PET-MAD-S 1.6+D3(BJ) (machine-learned potential) run on At in Cmce, nanosheet, layer number N = 1 finished: cleavage energy = 0.27 J/m²